* Mg2Ni3Si Laves phase, -1% uniaxial strain along [0001]: vdW-DF-C09 density of states within about 0.2 eV of the Fermi energy 0.379 states/eV per atom